Q: What does GGA-PBEsol give for tetragonal PtNi₅Ga₂ (space group I4/mmm, #139)?
A: The density of states within about 0.4 eV of the Fermi level is 0.973 states/eV per atom, the spin polarisation near the Fermi level is -26.81 % and the largest spin moment on one atom is 0.336 μB.